Computed values

Ca1 La2 Mg3 Pt4 (space group C222) was studied in SevenNet-l3i5 (machine-learned potential), where its energy of formation equals -0.87 eV per atom.

Within PET-OMAD-S (machine-learned potential), the neutral v$_\text{As}$ defect (site 2 of 2) in As3 In4 N1 (space group Amm2) (supercell size: 32 atoms, reference: pure elements) is found to have a defect formation energy of 1.08 eV.

Within r2SCAN+SOC, the neutral v$_\text{S}$ defect (site 8 of 8) in Mo2 S8 W1 Zr1 (space group P3m1) (36 atoms/cell) is found to have a density of states within about 0.4 eV of the Fermi level of 0.189 states/eV per atom.

Cl3 Mn1 Na1 (space group R$\bar{3}$) was studied in DFT-PBEsol, where its largest spin moment on one atom equals 4.446 μB.

Within r2SCAN+rVV10, HfTi2Se6 (space group P-31m) is found to have an energy of formation of -1.38 eV per atom.

Within PET-OMat-S+D3(BJ) (machine-learned potential), the Ir1 Na1 S2(11$\bar{2}$0) surface (space group P$\bar{3}$m1) (7.3 Å thick film) is found to have a surface energy of 1.44 J/m².

Within DFT-PBEsol, the neutral Li$_\text{i}$ defect in cubic CdO$_2$ (24 atoms/cell) (remark: doubtful: the moment doesn't fit the electron count, so bands are partly filled on this k-mesh) is found to have a net spin moment of the cell of 0.664 μB and a largest spin moment on one atom of 0.115 μB.

Within SCAN, the As2 Li4 Sr1(11$\bar{2}$0) surface (space group R$\bar{3}$m) (10.9 Å thick film) (remark: doubtful: it includes the strain energy of another functional's geometry) is found to have a surface energy of 0.86 J/m².

Mg4Rh2AuCu (space group R-3m) was studied in DFT-HSE06, where its density of states within about 0.4 eV of the Fermi level equals 0.315 states/eV per atom.

Within DFT-PBEsol, the Pb3 S5 Zn2(010) surface (space group C2/m) (4.1 Å thick film) is found to have a calculated band gap of 1.73 eV.

The In$_\text{Ge}$ defect in Ge1 Ni5 Si1 (space group P4/mmm) (substitution level 1/4) was studied in r2SCAN+SOC, where its density of states within about 0.4 eV of the Fermi level equals 0.593 states/eV per atom.

Se4 Sn1 Zr1 (space group Pmn2$_1$) was studied in HSE06+D3(BJ) (remark: doubtful), where its calculated smallest direct gap equals 0.575 eV.